revPBE run on AgBiSeS in P2/m (remark: doubtful: it includes the strain energy of another functional's geometry) finished: energy of mixing from AgBiSe2 and AgBiS2 in the R-3m structure = 7.336 meV/atom